First-principles data

Crystal; Symmetry; System; Method; Remark; Result
barium aluminum telluride (BaAl2Te4); P4/nbm, tetragonal; holes; HSE06 with spin–orbit coupling; -; "peak relaxation-time-normalized power factor at 300 K 7.3 ×10¹⁰ W/(m K² s); peak relaxation-time-normalized power factor at 600 K 19 ×10¹⁰ W/(m K² s); peak relaxation-time-normalized power factor at 900 K 27 ×10¹⁰ W/(m K² s)"
Rb2ScSi4O10F; I4/m; electrons; HSE06 with spin–orbit coupling; -; "Seebeck coefficient at 600 K and a carrier concentration of 1e+18 cm⁻³ -510 uV/K; Seebeck coefficient at 600 K and a carrier concentration of 1e+19 cm⁻³ -315 uV/K; Seebeck coefficient at 600 K and a carrier concentration of 1e+20 cm⁻³ -156 uV/K"
Ag2In2Te3Se; C2, monoclinic; -; r²SCAN and r²SCAN+rVV10; -; static dielectric constant κ 12
Bi2O2S; I4/mmm, tetragonal; conduction electrons; HSE06 with spin–orbit coupling; -; "peak thermoelectric power factor per relaxation time at 300 K for a thermopower magnitude of 100 μV/K or more 2.1 ×10¹⁰ W/(m K² s); peak thermoelectric power factor per relaxation time at 600 K for a thermopower magnitude of 100 μV/K or more 6.2 ×10¹⁰ W/(m K² s); peak thermoelectric power factor per relaxation time at 900 K for a thermopower magnitude of 100 μV/K or more 23 ×10¹⁰ W/(m K² s)"
Mg3Nb2O8; C2/m; holes; HSE06 with spin–orbit coupling; -; "peak relaxation-time-normalized power factor at 300 K 24 ×10¹⁰ W/(m K² s); peak relaxation-time-normalized power factor at 600 K 33 ×10¹⁰ W/(m K² s); peak relaxation-time-normalized power factor at 900 K 34 ×10¹⁰ W/(m K² s)"
MgGa2TiO6; R3; electrons; r²SCAN with spin–orbit coupling; -; "Seebeck coefficient at 900 K and a carrier concentration of 1e+18 cm⁻³ -878 uV/K; Seebeck coefficient at 900 K and a carrier concentration of 1e+19 cm⁻³ -679 uV/K; Seebeck coefficient at 900 K and a carrier concentration of 1e+20 cm⁻³ -481 uV/K; Seebeck coefficient at 900 K and a carrier concentration of 1e+21 cm⁻³ -282 uV/K"
europium palladium silicide (Eu2PdSi3); P6/mmm, hexagonal; -; r²SCAN; -; "one-dimensional rms displacement of Eu atoms at 0 K 0.036 Å; one-dimensional rms displacement of Pd atoms at 0 K 0.038 Å; one-dimensional rms displacement of Si atoms at 0 K 0.052 Å"
cobalt tin boride (Co21Sn2B6); Fm-3m, cubic; -; r²SCAN; -; "average phonon frequency of the Co atoms 210 cm⁻¹; average phonon frequency of the Sn atoms 151 cm⁻¹; average phonon frequency of the B atoms 481 cm⁻¹"
alpha-GaPO4; P3121, trigonal; holes; HSE06 with spin–orbit coupling; The holes are so heavy that they may hop rather than move in bands, which the calculation assumes; "peak relaxation-time-normalized power factor at 300 K 12 ×10¹⁰ W/(m K² s); peak relaxation-time-normalized power factor at 600 K 11 ×10¹⁰ W/(m K² s); peak relaxation-time-normalized power factor at 900 K 11 ×10¹⁰ W/(m K² s)"
InSbSe2; R-3m, rhombohedral; calculated at 300 K; r²SCAN+rVV10; -; "frequency at which the normalised accumulated lattice thermal conductivity reaches 50% 42 cm⁻¹; frequency at which the normalised accumulated lattice thermal conductivity reaches 90% 106 cm⁻¹"
InS; R3m; -; r²SCAN+rVV10 and r²SCAN; signs depend on the cell's orientation; "piezoelectric strain coefficient d15 3.9 pC/N; piezoelectric strain coefficient d22 0.2 pC/N; piezoelectric strain coefficient d31 0.3 pC/N; piezoelectric strain coefficient d33 -0.9 pC/N"
Sr5SeS4; C2/m, monoclinic; conduction electrons; HSE06 with spin–orbit coupling; -; "Seebeck coefficient at 600 K and a carrier concentration of 1e+18 cm⁻³ -583 uV/K; Seebeck coefficient at 600 K and a carrier concentration of 1e+19 cm⁻³ -385 uV/K; Seebeck coefficient at 600 K and a carrier concentration of 1e+20 cm⁻³ -196 uV/K; Seebeck coefficient at 600 K and a carrier concentration of 1e+21 cm⁻³ -57 uV/K"
Ba2MgAsP; Cmc21; -; HSE06 with spin–orbit coupling; -; "intrinsic a-axis conductivity normalised by the relaxation time τ at 900 K 0.00058 ×10¹⁸ per Ω m s; undoped electrical conductivity over relaxation time along the b axis at 900 K 0.00017 ×10¹⁸ per Ω m s; undoped electrical conductivity over relaxation time along the c axis at 900 K 0.00023 ×10¹⁸ per Ω m s"
barium niobium oxide (BaNb2O6); C2/m, monoclinic; -; r²SCAN; -; "average phonon frequency of the Ba atoms 91 cm⁻¹; average phonon frequency of the Nb atoms 256 cm⁻¹; average phonon frequency of the O atoms 424 cm⁻¹"
BiIrSe; P213; electrons; r²SCAN with spin–orbit coupling; The undoped crystal's own electrons and holes change the coefficient by 10 μV/K or more up to 10¹⁸ per cm³ at 600 K and up to 10¹⁹ at 900 K, and the second set's often at heavier doping and lower temperature too. Those values hang on the gap, and on giving electrons and holes the same relaxation time. r2SCAN usually makes a gap too narrow. HSE06 gives these bands a gap of 1.00 eV; "peak relaxation-time-normalized power factor at 300 K 16 ×10¹⁰ W/(m K² s); peak relaxation-time-normalized power factor at 600 K 50 ×10¹⁰ W/(m K² s); peak relaxation-time-normalized power factor at 900 K 83 ×10¹⁰ W/(m K² s)"
barium copper antimonide (BaCu2Sb2); P4/nmm, tetragonal; -; r²SCAN; -; resistivity ρ at 300 K 18 μΩ·cm
Na3H5Se4O16; P-1, triclinic; holes; HSE06 with spin–orbit coupling; The holes are so heavy that they may hop rather than move in bands, which the calculation assumes; "Seebeck coefficient at 300 K and a carrier concentration of 1e+18 cm⁻³ 811 uV/K; Seebeck coefficient at 300 K and a carrier concentration of 1e+19 cm⁻³ 613 uV/K; Seebeck coefficient at 300 K and a carrier concentration of 1e+20 cm⁻³ 414 uV/K; Seebeck coefficient at 300 K and a carrier concentration of 1e+21 cm⁻³ 214 uV/K"
Cd2As3I; C2/c, monoclinic; calculated at 300 K; r²SCAN+rVV10; -; "median phonon MFP for thermal transport 49 nm; median vg (heat carriers) 1.7 km/s; median lifetime of the phonons responsible for heat conduction 30 ps"
Mn3Cr2Ge3O12; Ia-3d, cubic; -; r²SCAN+U and HSE06; -; "optical dielectric constant 3.91; ionic contribution to the dielectric constant 9.66; optical index n 1.98; Δn 0.000; R (below Eg) 0.108; electronic polarizability volume 25.7 Å³ per formula unit"
BS2; P21/c, monoclinic; -; r²SCAN; -; "temperature derivative of the valence band maximum energy at 300 K without thermal expansion 0.25 meV/K; fixed-lattice zero-point renormalisation of the valence band edge 56 meV; fixed-lattice ΔE_VBM(300 K) 117 meV"
potassium arsenide (KAs); P212121, orthorhombic; -; r²SCAN+rVV10; without LO-TO splitting; ω_max(Γ) 216 cm⁻¹
barium phosphide (BaP3); C2/m, monoclinic; -; r²SCAN and r²SCAN+rVV10; -; "optical dielectric constant 8.86; ionic contribution to the dielectric constant 5.11; optical index n 2.98; Δn 0.315; R (below Eg) 0.247; electronic polarizability volume 17.0 Å³ per formula unit"
MgFeTeO6; P312, trigonal; -; r²SCAN+U and HSE06; -; "stiffness matrix element C11 264 GPa; stiffness matrix element C12 129 GPa; stiffness matrix element C13 58.5 GPa; stiffness matrix element C33 155 GPa; stiffness matrix element C44 45.2 GPa; stiffness matrix element C15 -0.6 GPa"
lithium dysprosium tungsten oxide (LiDyW2O8); P2/c, monoclinic; -; r²SCAN; -; "wavenumber of the most intense Raman band 921 cm⁻¹; percentage of the total Raman spectral area in the strongest line 30; scattering efficiency of the most intense Raman band 390 ×10⁻⁹ per cm per sr; Raman efficiency (total) 1300 ×10⁻⁹ per cm per sr; average electronic permittivity εel 4.06"
lanthanum yttrium oxide (LaYO3); C2, monoclinic; -; r²SCAN; -; "vibrational frequency with the highest IR intensity 274 cm⁻¹; IR intensity of the most intense mode 710 km/mol; summed IR intensity ΣI_IR 4428 km/mol; maximum polar-mode LO frequency ωLO 580 cm⁻¹"
Ge4Te3S; P2/c, monoclinic; conduction electrons; r²SCAN with spin–orbit coupling; The undoped crystal's own electrons and holes change the coefficient by 10 μV/K or more up to 10¹⁹ per cm³ at 600 K and up to 10²⁰ at 900 K, and the second set's often at heavier doping and lower temperature too. Those values, of which some even have their sign reversed, hang on the gap, and on giving electrons and holes the same relaxation time. r2SCAN usually makes a gap too narrow. HSE06 gives these bands a gap of 0.65 eV; peak thermoelectric power factor per relaxation time at 300 K for a thermopower magnitude of 100 μV/K or more 28 ×10¹⁰ W/(m K² s)
lithium aluminum selenide (LiAlSe2); Pna21, orthorhombic; -; r²SCAN; -; "vibrational frequency with the highest IR intensity 334 cm⁻¹; IR intensity of the most intense mode 282 km/mol; summed IR intensity ΣI_IR 1391 km/mol; maximum polar-mode LO frequency ωLO 421 cm⁻¹"
ZnAu2F8; P21/c; -; r²SCAN; -; "hull distance 0.0 meV per atom; cohesive energy Ec 2.98 eV/atom; D_calc 6.58 g/cm3; ΔEf with SOC -1.603 eV/atom"
Sr4LaO(BO3)3; Cm; -; r²SCAN; signs depend on the cell's orientation; "SHG coefficient d12 1.70 pm/V; SHG coefficient d32 1.12 pm/V; SHG coefficient d13 -0.90 pm/V; SHG coefficient d33 -0.73 pm/V; SHG coefficient d31 -0.42 pm/V; SHG coefficient d11 0.03 pm/V"
ZnSb2F8; C2/m, monoclinic; conduction electrons; HSE06 with spin–orbit coupling; -; "peak relaxation-time-normalized power factor at 300 K 20 ×10¹⁰ W/(m K² s); peak relaxation-time-normalized power factor at 600 K 43 ×10¹⁰ W/(m K² s); peak relaxation-time-normalized power factor at 900 K 55 ×10¹⁰ W/(m K² s)"
BaLaZnNbO6; P1, triclinic; -; r²SCAN; signs depend on the cell's orientation; "piezoelectric strain coefficient d21 -4.2 pC/N; piezoelectric strain coefficient d22 9.4 pC/N; piezoelectric strain coefficient d23 0.1 pC/N; piezoelectric strain coefficient d24 -9.2 pC/N; piezoelectric strain coefficient d25 -1.3 pC/N; piezoelectric strain coefficient d26 -2.5 pC/N"
Ca2HfZrO6; P21/c; electrons; r²SCAN with spin–orbit coupling; -; "Seebeck coefficient at 900 K and a carrier concentration of 1e+18 cm⁻³ -729 uV/K; Seebeck coefficient at 900 K and a carrier concentration of 1e+19 cm⁻³ -532 uV/K; Seebeck coefficient at 900 K and a carrier concentration of 1e+20 cm⁻³ -339 uV/K; Seebeck coefficient at 900 K and a carrier concentration of 1e+21 cm⁻³ -172 uV/K"